Q: What does r2SCAN+U give for tetragonal TiMnLiO4 (P4_322)?
A: The max. atomic moment is 3.33 μB, the μ_0M is 0.00 T and the min(E_non-FM) − E_FM is -14 meV per magnetic atom.